Calculated properties

We ran r2SCAN+D3(BJ) on ZnCdS2(010) surface [Pmc21, No. 26] (film 20.6 angstroms in thickness) and found that its CBM depth below vacuum is 3.9 eV.

We ran HSE06 on the (110) surface of HgZnSSe [P2221] (12.2 Å film) and found that its CBM depth below vacuum is 4.3 eV.